Calculated properties

r2SCAN predicts that the (101) face of Ba2Cu3BiO6 (No. 123) (11.0 Å film) has an E_vac − EF of 3.43 eV.

HSE06 gives the (11-20) face of SrAuBi (No. 187) (7.2 Å film) (remark: doubtful: it includes the strain energy of another functional's geometry) an E_surf of 0.57 J/m^2.

r2SCAN predicts that SnCo3Ge2 (No. 191) has a DOS near EF (about ±0.4 eV) of 0.427 states/eV per atom.

B1WC predicts that MgAgCl3 (No. 11) has a calculated widest DOS gap near the Fermi level EF of 4.151 eV and a calculated energy of the lowest unoccupied state relative to the highest occupied state of 4.151 eV.